the reaction MoO* → Mo* + O* on Mo(110) precovered with 10.7 O per nm² (1.12 nm² cell) was studied in optB88-vdW//rev-vdW-DF2 (remark: the same calculation in rev-vdW-DF2 missed its lab check on clean surfaces' barriers; the layer has a lower arrangement that the search missed; the saddle has no imaginary mode on a rigid slab; the layer rearranges into a higher form than its reference, and a lower one may exist), where its TS energy shift, covered minus clean surface, gas-referenced equals 1.80 eV.
the reaction Ru(C2H5)Cp(CO)2* + O* → Ru(C2H4)Cp(CO)2* + OH* on Ru(10-15) precovered with 5.9 O per nm² (surface cell area 1.69 nm²) was studied in rev-vdW-DF2 (remark: this method missed its lab check on clean surfaces' barriers; the layer rearranges into a higher form than its reference, and a lower one may exist; the search may have missed a lower arrangement of the layer; the clean surface was searched harder than the layer; the clean surface's cell may differ in width; it binds differently on the clean surface), where its TS energy shift, covered minus clean surface, gas-referenced equals 1.52 eV.
the reaction Rh(CH3C(O)CHC(CH2)O)(acac)2* → Rh(acac)2* + CH3C(O)CHC(CH2)O* on Rh(111) precovered with 15.9 Si per nm² (1.57 nm² cell, acac: acetylacetonate) was studied in r²SCAN+rVV10//rev-vdW-DF2 (remark: the same calculation in rev-vdW-DF2 missed its lab check on clean surfaces' barriers; the saddle has no imaginary mode on a rigid slab; the saddle is mainly another motion than the bond's breaking; the slab's lower magnetic state isn't used; it binds differently on the clean surface; the clean surface's cell may differ in width), where its TS energy shift, covered minus clean surface, gas-referenced equals 0.05 eV.